DFT results

PW6B95-D3(BJ)//ωB97X-D3(BJ) run on intermediate in the gas-phase formation of RuHCl(CO)3 and AlH2Cl from RuCl2(CO)3 and AlH3 via ligand exchange, spin multiplicity 1, containing both the breaking and the forming bonds (remark: not checked against measurements) finished: enthalpy relative to the separated reactants at 298 K = -242.8 kJ mol⁻¹
HSE06 (partly with r2SCAN force constants) + T-matrix and Boltzmann transport run on bixbyite In2O3 (space group Ia-3), Sr on In's site, S6-symmetric In site, charge -1, no free-carrier scattering, 1e20 defects/cm³ (remark: the same calculation in r2SCAN missed its lab check on dopants that give free carriers; the defect's scattering is probably a little low) finished: lattice thermal conductivity at 300 K with a boundary scattering length of 20 nm = 3.60 W/(m·K), lattice thermal conductivity at 300 K with a boundary scattering length of 100 nm = 5.77 W/(m·K), lattice thermal conductivity at 300 K with a boundary scattering length of 1000 nm = 9.49 W/(m·K)
HSE06 on r2SCAN+rVV10 geometries run on vacancy-compensated Sr-doped HfO2 in the antipolar Pbca structure, 3.12% Sr on cation sites, 1.56% V_O on O sites, +3% biaxial strain relative to the polar phase's (111) plane, lowest-energy orientation for this phase, one Hf31SrO63 SQS cell (remark: not checked against measurements) finished: ΔE relative to the polar Pca2_1 film = -0.6 meV per formula unit
RPBE//rev-vdW-DF2 run on reaction CN* → C* + N* on Mo/Si-terminated tetragonal MoSi2(110) finished: barrier height from the adsorbed reactant to the transition state = 1.46 eV
harmonic transition-state theory on RPBE//rev-vdW-DF2 run on the reaction SiH2Cl2* → SiH2Cl* + Cl* on Si-terminated NbSi2(10-12) finished: 200 °C forward rate constant, log10(k/s⁻¹) = 10.4, 300 °C forward rate constant, log10(k/s⁻¹) = 10.7, 400 °C forward rate constant, log10(k/s⁻¹) = 11.0, log10 of the reverse reaction rate per site in s⁻¹ at unit coverages and 300 °C = 5.8, log10 of the probability of reaction per surface impingement from the gas at 300 °C = -6.1
r2SCAN+rVV10 run on bare RuAl(110), surface Ru atom (bonded to 6 Al and 4 Ru, and to O and C of the adsorbate; 0.1 Å above the adsorbate-free surface's top heavy atom; one of 4 alike) beside intact adsorbed Cr(CO)6, coverage 1.00 per nm² (remark: at best metastable, as a reacted form is lower) finished: shortest Ru–Al bond length = 2.55 Å, longest Ru–Al bond length = 2.66 Å, shortest Ru–Ru bond length = 2.92 Å, longest Ru–Ru bond = 3.06 Å, length of the Ru-O bond to the adsorbed species = 2.18 Å, length of the Ru-C bond to the adsorbed species = 2.22 Å
RPBE//rev-vdW-DF2 run on the reaction SiH3F* → SiH2F* + H* on Si-terminated IrSi(011) (axes b < a < c) (remark: it probably has a faster way to split; DFT didn't follow the whole path; the saddle is mainly another motion than the bond's breaking) finished: transition-state level on the energy profile, with the gas-phase reactant as zero = 0.17 eV
ωB97M(2) with measured sublimation enthalpies and rev-vdW-DF2's formation energy of the solid run on the reaction Ni(PF3)4(g) + 2 SiCl4(g) + 4 H2(g) → NiSi2(s) + 4 PF3(g) + 8 HCl(g) (remark: the same calculation in ωB97M-V missed its lab check) finished: ΔH_rxn(298 K) = 8.58 eV
transition-state theory on optB88-vdW//r2SCAN+rVV10 run on a-SiO2 with an OH site density of 4.1 sites/nm², reaction O-H* + AlMe2(OiPr) → O-AlMe2* + iPrOH (AlMe2(OiPr) = isopropoxodimethylaluminium) at a full inhibitor layer of (dimethylamino)trimethylsilane (bound by SiMe3(NMe2) + H* → SiC3H9* + C2H7N; 2.8 per nm²), less one molecule per cell,, supercell area 1.45 nm², p_gas = 10 Pa (remark: not checked against measurements; from a constrained structure, not a true saddle; one patch of a glass that a learned potential made; the slab has a lower form; the true top may be higher; with estimated vibrations) finished: log10 of the net turnover frequency in s⁻¹ at 150 °C, neglecting competing reactions = 4.4, log10 of the net turnover frequency in s⁻¹ at 250 °C, neglecting competing reactions = 4.2, log10 of the net turnover frequency in s⁻¹ at 350 °C, neglecting competing reactions = 3.6
r2SCAN ΔSCF on r2SCAN+rVV10 geometries run on bare (111)-oriented iridium surface, Hf atom (bonded to 4 Cl, and to 2 Ir of the surface) of intact adsorbed HfCl4, at a coverage of 0.98/nm² (remark: its lab check passed, but had no case like this; its calibration, in a metal, may not carry over; less sure for a transition metal in a compound) finished: Hf 4f7/2 XPS peak position on a Fermi-referenced binding-energy scale calibrated with one measured line = 15.69 eV
r2SCAN on HSE06 geometries run on diamond cubic Si (space group Fd-3m), B on Si's site next to interstitial Mn, charge 0, spin 2, about Cs symmetry, nucleus: Si with 4 Si at 2.35 to 2.47 Å and 1 Mn at 2.41 Å, 2.41 Å from the atom with the most spin finished: local spin population from Voronoi analysis = 0.078 electrons
transition-state theory on optB88-vdW//r2SCAN+rVV10 run on Cu (111), bare, reaction HfCl4 → HfCl3* + Cl* at a full inhibitor layer of ethanol (bound by EtOH → C2H5O* + ½ H2; 4.7 per nm²), supercell area 1.48 nm², p_gas = 10 Pa (remark: not checked against measurements; from a constrained structure, not a true saddle; includes a rearrangement of the surface; the inhibitors move aside, over an unknown barrier; the top may be a constrained point on the way into the layer; with estimated vibrations) finished: log10 of the net turnover frequency in s⁻¹ at 150 °C, neglecting competing reactions = 0.0, log10 of the net turnover frequency in s⁻¹ at 250 °C, neglecting competing reactions = 0.2, log10 of the net turnover frequency in s⁻¹ at 350 °C, neglecting competing reactions = 0.5
r2SCAN-D4//ωB97X-D3(BJ) run on gaseous Sc(OMe)2, name: dimethoxoscandium (remark: not checked against measurements) finished: ionization energy without geometry relaxation = 5.69 eV, AIE = 5.60 eV, vertical electron affinity (VEA) = 0.43 eV, EA_adiab = 0.49 eV, vertical detachment energy of the anion = 0.49 eV
r2SCAN run on amorphous In-Ga oxide (In:Ga = 1:1), Ga atom (bonded to 4 O; 2.54 Å from the defect) at an O vacancy (charge +2; the missing O was bonded to 2 In and 1 Ga; nearest metals In at 2.1 Å, Ga at 2.5 Å, In at 2.6 Å, In at 3.2 Å and In at 3.3 Å) (remark: such values missed their lab check; a learned potential made the glass; includes a lasting rearrangement of the glass) finished: ⁷¹Ga quadrupolar coupling constant C_Q = -12.8 MHz, EFG asymmetry parameter η = 0.63
rev-vdW-DF2//r2SCAN+rVV10 run on initially bare wurtzite ZnO(10-10), after adsorbing 6.0 HCl per nm², removal of one surface atom as H2O(g), 1.34 nm² cell (remark: not checked against measurements; an upper bound) finished: ΔE_rem (minimum over sites found, any ligands supplied by the surface) = 1.10 eV
ωB97M-V//ωB97X-D3(BJ) run on gaseous WF5(OH), name: pentafluoro(hydroxo)tungsten finished: tungsten 5d content of the orbital containing the added electron in the relaxed negative ion = 67 %, fluorine 2p content of the orbital containing the added electron in the relaxed negative ion = 21 %, fraction of the relaxed anion's excess-electron orbital outside the occupied free-atom shells = 6 %, root-mean-square (RMS) radius of the orbital occupied by the extra electron in the geometry-optimized anion = 1.4 Å